BaScSn (space group #139) was studied in PBE, where its volume equals 34.6 Å³/atom.
Within r2SCAN, Na3VO4 (space group P-421c) (no spin) is found to have a volume of 12.7 Å³/atom.
Al3Ba4H4Si3 (space group #160) was studied in r2SCAN+rVV10, where its volume equals 21.6 Å³/atom.
CeO8SrTa2 (space group #5) was studied in r2SCAN, where its volume equals 13.1 Å³/atom.